DFT results

Crystal  Space group  System  experimental value  Theory  Remark  Result
Ti<sub>2</sub>Ba<sub>3</sub>O<sub>7</sub>  No. 42  under uniaxial strain of -2.25% in the [010] direction  -  hybrid DFT (HSE06)  -  computed band gap 3.98 eV
MgCaTe<sub>2</sub>  No. 166  biaxially strained by -1.2% in the (0001) plane  -  DFT (r2SCAN)  -  computed band gap 2.12 eV
ordered ZnS<sub>0.6</sub>Te<sub>0.4</sub>  No. 160  -  -  HISS+SOC  -  computed smallest direct gap 1.199 eV
LaBi2O4I  P4/mmm  -  -  hybrid DFT (HSE06)  -  computed smallest direct gap 2.425 eV
GaB<sub>3</sub>As<sub>3</sub>P  No. 156  -  -  hybrid DFT (HSE06)  -  density of states within about 0.2 eV of the Fermi level 0.059 states/eV per atom
Sc<sub>2</sub>Ge  No. 194  -  -  SevenNet-l3i5 (machine-learned potential)  -  shear modulus (Hill average) 10.30 GPa; Young's modulus (Hill average) 29.56 GPa; elastic constant C11 104.4 GPa; elastic constant C12 101.6 GPa; elastic constant C13 43.40 GPa; elastic constant C33 104.7 GPa
AlB2-type HfB<sub>2</sub>  -  biaxially strained by +2.25% in the (10-10) plane  unstrained HfB2 (C32, P6/mmm): a = 3.14, c = 3.47 Å; unstrained HfB2 (hexagonal, P6/mmm): density 11.19 g/cm³ (theoretical density)  DFT (r2SCAN)  -  lattice constant c 3.559 Å; density 10.79 g/cm³; mean distance to the nearest neighbour 2.041 Å; shortest distance from Hf to its first shell of neighbours 2.532 Å; longest distance from Hf to its first shell of neighbours 2.558 Å; strain normal to the (10-10) plane -0.624 %
AlYCO  No. 186  -  -  DFT (r2SCAN)  -  static dielectric constant 17.4
Ti2Nb4NiRu5  I4/mmm  -  -  PET-OMat-S (machine-learned potential)  -  shear modulus (Hill average) 58.96 GPa; Young's modulus (Hill average) 161.7 GPa; highest zone-centre vibration of the computed cell 288.5 cm⁻¹; Poisson's ratio (Hill average) 0.371; longitudinal speed of sound in a polycrystal 5.571 km/s; transverse speed of sound in a polycrystal 2.520 km/s
Ni3Sn-type InNi<sub>3</sub>  -  biaxially strained by +4.5% in the (11-20) plane  -  vdW-DF  -  magnetic moment 0.00 μB per atom
AgCsC<sub>2</sub>  No. 123  -  -  hybrid DFT (HSE06)  doubtful: it includes the strain energy of another functional's geometry  formation energy 0.33 eV per atom
YAu3B2  P6/mmm  -  -  DFT (LDA)  -  density of states within about 0.2 eV of the Fermi level 0.541 states/eV per atom
In<sub>2</sub>Sc<sub>2</sub>YN<sub>5</sub>  No. 139  -  -  LAK  doubtful: it includes the strain energy of another functional's geometry  formation energy -1.15 eV per atom
ScInO<sub>3</sub>  No. 74  keeping the YScO<sub>3</sub> lattice  -  DD-RSH-CAM  -  computed smallest direct gap 3.665 eV
InGaPAs  R3m  -4.5% biaxial strain in the (0001) plane  -  hybrid DFT (HSE06)  -  computed band gap 0.80 eV
Ni2In-type CoMnGe  -  biaxially strained by +2.4% in the (10-10) plane  -  HSEsol  -  computed band gap 0.00 eV